Calculated properties

Within HSE06-D3(BJ)//r²SCAN+rVV10, the reaction Si2H6(g) → SiH3* + SiH3* (dissociative adsorption) at the two atoms of one dimer (bare As and bare As) on bare c(4×4)β-reconstructed GaAs(001) surface (the dimer is the middle one of its block, 1.28 nm² cell) (remark: r2SCAN+rVV10 missed its lab check on barriers) is found to have an activation barrier (from the adsorbed state) of 1.83 eV, a transition-state energy (relative to the separated reactants) of 1.26 eV and an overall barrier (largest rise from any state to a later one) of 1.83 eV. Within r2SCAN, a Ga atom (bonded to 4 O; 3.40 Å from the defect) at interstitial H (charge -1; as a hydroxyl; nearest metals Zn at 2.3 Å, Zn at 2.5 Å, Zn at 2.6 Å, In at 2.7 Å and Ga at 3.3 Å) in am-InGaZnO₄ (remark: not checked against measurements; a learned potential made the glass; it may ionize in a larger cell; metals trap two of the electrons, and in HSE06 such forms are almost never as stable as charge +1; without the cell's charged background, about 0.2 eV higher per unit of positive charge; with the core hole its sign may differ) is found to have an initial-state Ga 1s binding-energy shift (relative to its element's mean in the defect-free film) of -0.18 eV and an initial-state Ga 1s binding-energy shift (relative to the same atom without the defect) of 0.13 eV. aluminium nitride (AlN) (P6₃mc) (wurtzite structure, under a constant hydrostatic pressure of 4 GPa, in tension along [2-1-10], other stresses relaxed, stress and strain counted from the hydrostatic state) was studied in r2SCAN (remark: on a k-mesh that may miss the band edges), where its computed band gap (at 12.5% tensile strain) equals 4.14 eV, its computed band gap (at 15% tensile strain) equals 3.98 eV and its computed band gap (at 16.2% tensile strain) equals 3.84 eV. AlH₂Cl* dissociation to AlH₂* + Cl* at the (0001) surface of ruthenium was studied in rev-vdW-DF2 (remark: the saddle is mainly another motion than the bond's breaking), where its Al-Cl distance in the transition state (breaking bond) equals 2.36 Å, its magnitude of the transition state's imaginary frequency (rigid slab) equals 30 cm-1, its net Bader charge on the adsorbate in the transition state equals 0.28 e and its zero-point correction to the forward barrier equals -0.01 eV. an adlayer of iPr-amd on Co(0001) (1.33 nm² cell, iPr-amd: N,N'-diisopropylacetamidinate) was studied in optB88-vdW//rev-vdW-DF2 (remark: not checked against measurements), where its mean formation energy per adsorbate (0.8 per nm², against CH4(g), NH3(g) and H2(g)) equals 5.19 eV, its mean formation energy per adsorbate (1.5 per nm², against CH4(g), NH3(g) and H2(g)) equals 5.29 eV and its mean formation energy per adsorbate (2.3 per nm², against CH4(g), NH3(g) and H2(g)) equals 6.10 eV. An In atom (neighbours O at 2.09, 2.09, 2.13, 2.13 and 2.38 Å; nearest metal Ga at 3.03 Å; 2.26 Å from the defect) at an O vacancy (charge +1; the missing O was bonded to 3 In and 1 Ga; nearest metals In at 1.9 Å, In at 2.3 Å, In at 2.5 Å, Ga at 2.8 Å and In at 3.8 Å) in amorphous In-Ga-Zn oxide (In:Ga:Zn = 3:2:1) was studied in r2SCAN (remark: a learned potential made the glass; it may ionize in a larger cell; this form is never the stable one in HSE06), where its net s spin on the atom (in its PAW sphere) equals 0.019 electrons, its net p spin on the atom (in its PAW sphere) equals 0.010 electrons and its net d spin on the atom (in its PAW sphere) equals 0.006 electrons. Within HSE06-D3//r²SCAN+rVV10, acetic acid adsorbed on hydroxylated monoclinic HfO2(-111), with 2.3 terminal OH and 2.3 bridging OH per nm² (coverage 0.76 per nm², reacted: split into C2H3O2 (on Hf) and H (on O), 1 O-H bond opened) (remark: not checked against measurements; other products may be lower) is found to have a reactive adsorption energy from the gas (negative if exothermic) of -2.42 eV. An In atom (neighbours O at 2.03, 2.09, 2.13 and 2.24 Å; nearest metal In at 2.90 Å; 2.02 Å from the defect) at an O vacancy holding one H (charge 0; as H on metal; the missing O was bonded to 2 In and 1 Ga; nearest metals In at 2.0 Å, In at 2.1 Å, In at 3.4 Å, In at 3.5 Å and In at 3.7 Å) in amorphous ternary oxide containing indium and gallium in a mole ratio of 3 to 1 was studied in r2SCAN (remark: a learned potential made the glass; this form is never the stable one in HSE06), where its net s spin on the atom (in its PAW sphere) equals 0.048 electrons, its net p spin on the atom (in its PAW sphere) equals 0.052 electrons and its net d spin on the atom (in its PAW sphere) equals 0.014 electrons. An O atom (bonded to 3 In and 1 Zn; 3.09 Å from the defect) at an O vacancy holding one H (charge +1; as H on metal; the missing O was bonded to 3 In and 1 Ga; nearest metals Ga at 1.9 Å, In at 2.2 Å, In at 2.4 Å, In at 2.5 Å and Ga at 3.4 Å) in amorphous In-Ga-Zn-O (In:Ga:Zn = 2:1:2) was studied in r2SCAN (remark: not checked against measurements; a learned potential made the glass; without the cell's charged background, about 0.2 eV higher per unit of positive charge; with the core hole its sign may differ), where its initial-state O 1s binding-energy shift (relative to its element's mean in the defect-free film) equals 0.23 eV and its initial-state O 1s binding-energy shift (relative to the same atom without the defect) equals 0.12 eV. Within PBEsol ΔSCF on r²SCAN+rVV10 geometries, a C atom (in a molecule with no bond to the surface; bonded to 3 H and C) of intact adsorbed MeCHO on (101)-oriented α-cristobalite SiO₂ with a single-silanol surface concentration of 4.9 × 10¹⁴ cm⁻² (coverage 0.61 per nm²) (remark: its lab check passed, but had no case like this; at best metastable, as a reacted form is lower) is found to have a core-level C 1s binding energy (from the vacuum level of the adsorbate-free surface, calibrated to one measured line) of 291.39 eV. the gas-phase ionizing electron–MoH₆ collision yielding H + MoH₅⁺ + 2e with the ion in a rearranged structure was studied in CCSD(T)//ωB97X-D3(BJ) (remark: not checked against measurements), where its thermochemical threshold energy at 0 K equals 10.14 eV. the reaction SiBr3* → SiBr2* + Br* on Mo(110) was studied in optB88-vdW//rev-vdW-DF2 (remark: the same calculation in rev-vdW-DF2 missed its lab check; the saddle is mainly another motion than the bond's breaking; further bonds break past the saddle), where its activation barrier from the adsorbed reactant equals 0.05 eV. Within PBEsol, cluster of 4 W atoms on Ag(111) (lowest form found, unreacted with the surface) (remark: the same calculation in r2SCAN+rVV10 missed its lab check; rests on an intact structure that is metastable against reacting with the surface) is found to have an energy to detach one atom as an isolated adatom of 3.88 eV. Within r²SCAN+rVV10, HfCl4 adsorbed on a full inhibitor layer of CF3COOH (bound by CF3COOH → C2O2F3* + ½ H2; 6.1 per nm²) on clean (111) facet of Cu (1.48 nm² cell) is found to have a shortest distance from the molecule's Hf to an inhibitor's F of 3.30 Å, a height of the precursor's Hf above the undisturbed layer's top heavy atom of 3.2 Å and a net Bader charge of the adsorbed molecule of 0.03 e. polarite (Pd₂PbBi) (r2SCAN structure, axes b < a < c) was studied in r²SCAN + SOC + Boltzmann transport with a constant mean free path (remark: the same calculation in r2SCAN missed its lab check), where its apparent carrier density from the size of the mean Hall coefficient at 295 K equals 4.17 ×10²² cm⁻³ and its Hall mobility at 295 K per nm of mean free path equals 0.649 cm²/(V s). The band of the rock of CH3 bonded to Si (the highest in wavenumber of 3 such; 3 modes per cell) at the reacting site after the step Si-H* + SiMe3(NMe2) → Si-SiMe3* + HNMe2 on H-terminated 4H-SiC(0001) (one H per surface Si atom) (1.0 nm² cell) was studied in rev-vdW-DF2 (remark: the product may have lower forms), where its harmonic wavenumber (intensity-weighted mean) equals 835 cm-1. Within r²SCAN on r²SCAN+rVV10 geometries, one NH3 molecule in hydrogenated amorphous silicon carbonitride (SiCN:H) with 39% H (modelled as Si36N22C28H54) (remark: not checked against measurements; the glass is a bond-switching model; in some cells a lower path may be missing) is found to have a barrier to permeation (highest point of the easiest path through the glass, relative to the free gas, median over 5 cells) of 0.45 eV and a barrier to diffusion (highest point of the easiest path through the glass, relative to the lowest site, median over 5 cells) of 0.88 eV. Within harmonic transition-state theory on RPBE//rev-vdW-DF2, the elementary step CH₃NH* + * → CH₃* + NH* on Si-terminated TaSi₂(101̄2) (remark: the surface itself rearranges) is found to have a log10 of the forward rate constant in s⁻¹ (200 °C) of -8.4, a log10 of the forward rate constant in s⁻¹ (300 °C) of -4.4, a log10 of the forward rate constant in s⁻¹ (400 °C) of -1.6 and a log10 of the backward rate constant in s⁻¹ (300 °C, per site at unit coverages) of -10.1. Within HSE06 on r²SCAN geometries, an O atom (bonded to 1 In, 2 Ga and 1 Zn; 2.88 Å from the defect) at interstitial H (charge -1; as H on metal; nearest metals Ga at 1.5 Å, Ga at 2.7 Å, In at 2.8 Å, Ga at 3.0 Å and Ga at 3.0 Å) in amorphous In-Ga-Zn oxide (In:Ga:Zn = 1:2:1) (remark: such values missed their lab check; a learned potential made the glass; usually not the lowest form at this charge; includes a lasting rearrangement of the glass; the sign means little, as η is near 1) is found to have a quadrupole coupling C_Q of ¹⁷O of -2.22 MHz. Within LAK + Boltzmann transport with a constant mean free path, MnP-type PdSn (r2SCAN structure, axes b < a < c) (remark: the same calculation in r2SCAN missed its lab check; a component's sign depends on the scattering that is assumed) is found to have an ordinary weak-field Hall coefficient at 295 K (negative if electron-like) (field along a) of 0.402 ×10⁻¹⁰ m³/C, an ordinary weak-field Hall coefficient at 295 K (negative if electron-like) (field along b) of -5.07 ×10⁻¹⁰ m³/C, an ordinary weak-field Hall coefficient at 295 K (negative if electron-like) (field along c) of 0.001 ×10⁻¹⁰ m³/C and an ordinary weak-field Hall coefficient at 295 K (negative if electron-like) (averaged over directions) of -1.56 ×10⁻¹⁰ m³/C. a freestanding Hf₀.₅Zr₀.₅O₂ membrane with (111) faces and 5 cation layers, derived from the polar oIII polymorph (Pca2_1) (polar axis c, Hf and Zr in alternate planes, with 4 × (O replaced by 2 F) on each face per 45 Å² cell) was studied in r²SCAN on r²SCAN+rVV10 geometries (remark: not checked against measurements), where its energy of the crystal that it was cut from relative to the bulk monoclinic (P21/c) phase equals 54.6 meV per cation and its vacuum level at the polarization's positive face minus that at its negative face equals -0.69 eV. the gas-phase dissociation AlCl(NHMe) → AlCl + NHMe was studied in ωB97M-V//ωB97X-D3(BJ) (remark: not checked against measurements), where its bond dissociation energy at 0 K equals 1.97 eV. The recoil ejection of NH2 from the surface of β-Si3N4(10-10) with 4.5 NH2 and 4.5 NH per nm² (kick along the outward normal to the group NH2 as a whole, which has 1 N-Si bond to the surface and whose N lies 0.52 Å below the highest atom, 1.32 nm² cell at 0 K) was studied in r²SCAN+rVV10 on r²SCAN geometries (remark: not checked against measurements), where its frozen-atom removal energy (to take neutral NH2 far away with every atom frozen) equals 4.79 eV. Within ωB97M-V//ωB97X-D3(BJ), the gas-phase ion-pair formation e⁻ + PO(OMe)2 → PO(OMe)⁻ + OCH3⁺ (rearranged) + e⁻ (remark: not checked against measurements) is found to have a thermochemical threshold energy at 0 K of 8.69 eV. The band of the C-C stretch of CH3 bonded to C (mixed with the rock of CH3 bonded to N; rock of CH3 bonded to C; one mode per cell) at the reacting site after the step Si-H* + Hf(NEtMe)4 → Si-NEtMe* + HfH(NEtMe)3 on Si(100)-(2×1), with one H on each dimer atom (1.2 nm² cell) was studied in PBEsol (remark: not checked against measurements; the product may have lower forms), where its infrared intensity (per cell, field normal to the surface) equals 9.8 km/mol. the gas-phase dissociative ionization e⁻ + Ti(OiPr)2 → Ti(OiPr)⁺ + OiPr + 2 e⁻ was studied in PBE0-D3(BJ)//ωB97X-D3(BJ) (remark: not checked against measurements), where its thermochemical threshold energy at 0 K equals 10.81 eV. Within binary-encounter-Bethe (BEB) theory on Hartree-Fock orbitals with an ωB97M-V threshold, gaseous PhOMe (name: anisole) is found to have a peak total electron-impact ionization cross section of 16.4 Å². A Zn atom (neighbours O at 1.92, 1.95, 1.98 and 2.04 Å; nearest metal Zn at 2.75 Å; 2.43 Å from the defect) at interstitial H (charge +1; as a hydroxyl; nearest metals Zn at 2.4 Å, Zn at 2.4 Å, Zn at 2.6 Å, Zn at 2.7 Å and Zn at 2.7 Å) in amorphous ternary oxide containing indium and zinc in a mole ratio of 1 to 5 was studied in HSE06 ΔSCF on r²SCAN geometries (remark: not checked against measurements; a learned potential made the glass; without the cell's charged background, about 0.2 eV higher per unit of positive charge), where its core-level Zn 2p binding-energy shift (relative to its element's mean in the defect-free film) equals 0.22 eV. Within ωB97M-V//PBE0-D3(BJ), the gas-phase reaction Rh(iPr-amd)(C2H4)2 + H2 → RhH(C2H4)2 + HiPr-amd (iPr-amd: N,N'-diisopropylacetamidinato) (remark: not checked against measurements; the saddle lies below the separated products; oxidative addition wasn't searched) is found to have an activation enthalpy at 298 K (one step, from separated reactants) of 74.0 kJ/mol, a Gibbs energy of activation at 298 K and 1 bar (one step, from separated reactants) of 111 kJ/mol, a Gibbs energy of activation at 500 K and 1 bar (one step, from separated reactants) of 137 kJ/mol and a Gibbs energy of activation at 700 K and 1 bar (one step, from separated reactants) of 164 kJ/mol. gaseous Nb(NtBu)(OH)2 (name: (tert-butylimido)dihydroxoniobium) was studied in ωB97M-V without VV10//ωB97X-D3(BJ) (remark: not checked against measurements), where its mean static electronic polarizability equals 17.0 Å³. Within scalar-relativistic MP2, an isolated neutral Cu–In atom pair (lowest electronic state found, relative to the separate atoms) (remark: not checked against measurements) is found to have an interaction energy (1.6 Å apart) of 8.950 eV, an interaction energy (1.8 Å apart) of 2.199 eV, an interaction energy (2 Å apart) of -0.631 eV and an interaction energy (2.2 Å apart) of -1.732 eV. F on the O site complexed with N on the O site in wurtzite zinc(II) oxide (P6₃mc) (charge +1, spin 1/2, about Cs symmetry, nucleus: N with 4 Zn at 1.91 to 2.04 Å, part of the defect and with the most spin) was studied in PBEsol on HSE06 geometries, where its isotropic ¹⁴N hyperfine coupling a equals 13.3 MHz, its axial ¹⁴N hyperfine coupling b (A∥ = a + 2b) equals 20.6 MHz, its quadrupole coupling eQVzz/h of ¹⁴N equals 3.42 MHz and its net spin on the atom (in its Voronoi cell) equals 0.449 electrons.